First-principles data

trigonal PuSrTlBr6 (P-31c) by r2SCAN+rVV10 -> VB1–VB2 splitting in the spin channel of the VBM 0.00 eV, energy distance to the opposite-spin VBM 1.02 eV
Mn3B7O13F boracite by r2SCAN+U -> VB1–VB2 splitting in the spin channel of the VBM 0.00 eV
tetragonal Ti2CaO4 (I4_1/a) by r2SCAN+U -> VB1–VB2 splitting in the spin channel of the VBM 0.00 eV
rhombohedral PuRh3Na3S8 (R-3m) by DFT (r2SCAN) -> VB1–VB2 splitting in the spin channel of the VBM 0.20 eV
Sr3Fe2IrO9 (P-3m1) by r2SCAN+U -> VB1–VB2 splitting in the spin channel of the VBM 0.00 eV
trigonal YGdCF2 (P3m1) by DFT (r2SCAN) -> VB1–VB2 splitting in the spin channel of the VBM 0.00 eV
CsCoF6 (C2/m) by r2SCAN+U -> VB1–VB2 splitting in the spin channel of the VBM 0.09 eV
NiSO4 (Pnma) by r2SCAN+U -> VB1–VB2 splitting in the spin channel of the VBM 0.00 eV
triclinic Fe6OF11 (P1) by r2SCAN+U -> VB1–VB2 splitting in the spin channel of the VBM 0.28 eV, energy distance to the opposite-spin VBM 0.04 eV
tetragonal RuCu2O5 (P4mm) by r2SCAN+rVV10 -> VB1–VB2 splitting in the spin channel of the VBM 0.53 eV
triclinic C20H20N6NiO10 (P-1) by r2SCAN+rVV10 -> VB1–VB2 splitting in the spin channel of the VBM 0.31 eV, energy distance to the opposite-spin VBM 0.18 eV
spinel cobalt rhodium oxide by r2SCAN+U -> VB1–VB2 splitting in the spin channel of the VBM 0.00 eV
monoclinic Hf2MnRb2Se6 (C2/m) by r2SCAN+rVV10 -> VB1–VB2 splitting in the spin channel of the VBM 0.06 eV
Na2FeRhO4 (P2/m) by r2SCAN+U -> VB1–VB2 splitting in the spin channel of the VBM 0.17 eV
monoclinic TaCuLi4O6 (C2) by DFT (r2SCAN) -> VB1–VB2 splitting in the spin channel of the VBM 0.00 eV
trigonal IrNpSrO6 (P-31c) by DFT (r2SCAN) -> VB1–VB2 splitting in the spin channel of the VBM 0.02 eV